{"compound": "amorphous HfO2 surface with an OH density of 6.7 nm⁻²", "system": "tetrakis(dimethylamido)hafnium adsorbed on a full inhibitor layer of chlorotrimethylsilane (bound by SiMe3Cl + H* → SiC3H9* + HCl; 2.5 per nm²), less one molecule per cell,, surface cell area 1.19 nm²", "method": "optB88-vdW//r2SCAN+rVV10", "remark": "not checked against measurements; one patch of a glass that a learned potential made", "adsorption energy for molecular (undissociated) adsorption, negative if favorable [eV]": -1.37}
{"compound": "bare TiN(100)", "system": "(2,4-dimethylpentadienyl)(ethylcyclopentadienyl)ruthenium adsorbed on a full inhibitor layer of butanal (bound by butanal → C4H7O* + ½ H2; 5.6 per nm²), less one molecule per cell,, 1.78 nm² cell", "method": "r2SCAN+rVV10", "remark": "not checked against measurements", "adsorption energy for molecular (undissociated) adsorption, negative if favorable [eV]": -0.80}
{"compound": "pristine Ru(0001)", "system": "TiCl4 adsorbed on a full inhibitor layer of acetylacetone (enol) (bound by Hacac → C5H7O2* + ½ H2; 2.5 per nm²), surface cell area 1.57 nm²", "method": "optB88-vdW//r2SCAN+rVV10", "remark": "not checked against measurements", "adsorption energy for molecular (undissociated) adsorption, negative if favorable [eV]": -0.85}
{"compound": "pristine W(110)", "system": "H2 adsorbed on a full inhibitor layer of acetic acid (bound by AcOH → C2H3O2* + ½ H2; 7.4 per nm²), surface cell area 1.48 nm²", "method": "RPBE//r2SCAN+rVV10", "remark": "r2SCAN+rVV10 missed its lab check on layers' densities and losses", "adsorption energy for molecular (undissociated) adsorption, negative if favorable [eV]": 0.02}
{"compound": "amorphous SiO2 with 4.1 OH per nm²", "system": "HfI4 adsorbed on a full inhibitor layer of trimethoxy(propyl)silane (bound by Si(nPr)(OMe)3 + H* → SiC5H13O2* + CH4O; 2.8 per nm²), less one molecule per cell,, 1.45 nm² cell", "method": "r2SCAN+rVV10", "remark": "not checked against measurements; one patch of a glass that a learned potential made; the slab has a lower form", "adsorption energy for molecular (undissociated) adsorption, negative if favorable [eV]": -1.39}
{"compound": "pristine Mo(110)", "system": "(tert-butylimido)tris(dimethylamido)tantalum adsorbed, surface cell area 1.12 nm²", "method": "optB88-vdW//r2SCAN+rVV10", "remark": "not checked against measurements", "adsorption energy for molecular (undissociated) adsorption, negative if favorable [eV]": -3.70}
{"compound": "amorphous Al2O3 surface with an OH density of 7.2 nm⁻²", "system": "2,2,6,6-tetramethyl-3,5-heptanedione (enol) adsorbed, surface cell area 2.22 nm²", "method": "HSE06-D3(BJ)//r2SCAN+rVV10", "remark": "not checked against measurements; one patch of a glass that a learned potential made; the slab has a lower form", "adsorption energy for molecular (undissociated) adsorption, negative if favorable [eV]": -1.46}
{"compound": "amorphous Si3N4, surface groups: 4.3 NH2/nm² + 4.3 NH/nm²", "system": "H2O adsorbed on a full inhibitor layer of benzotriazole (bound by benzotriazole + NH2* → C6H4N3* + NH3; 3.4 per nm²), surface cell area 1.16 nm²", "method": "ωB97M-V//r2SCAN+rVV10", "remark": "r2SCAN+rVV10 missed its lab check on layers' densities and losses; one patch of a glass that a learned potential made; the slab has a lower form", "adsorption energy for molecular (undissociated) adsorption, negative if favorable [eV]": -0.60}
{"compound": "bare Pt(111)", "system": "HfCl4 adsorbed on a full inhibitor layer of 3-hexyne (bound by hexyne → C6H9* + ½ H2; 3.0 per nm²), 1.67 nm² cell", "method": "optB88-vdW//r2SCAN+rVV10", "remark": "not checked against measurements", "adsorption energy for molecular (undissociated) adsorption, negative if favorable [eV]": -0.63}
{"compound": "m-ZrO2(-111) hydroxylated with 4.5 bridging OH nm⁻²", "system": "bis(ethylcyclopentadienyl)ruthenium adsorbed, surface cell area 1.33 nm²", "method": "HSE06-D3(BJ)//r2SCAN+rVV10", "remark": "not checked against measurements", "adsorption energy for molecular (undissociated) adsorption, negative if favorable [eV]": -1.31}
{"compound": "pristine Cu(111)", "system": "tetrakis(dimethylamido)hafnium adsorbed on a full inhibitor layer of CF3COOH (bound by CF3COOH → C2O2F3* + ½ H2; 6.1 per nm²), surface cell area 1.48 nm²", "method": "rev-vdW-DF2//r2SCAN+rVV10", "remark": "not checked against measurements; the adsorbed precursor is ionized, so this holds only at about one per cell", "adsorption energy for molecular (undissociated) adsorption, negative if favorable [eV]": -0.95}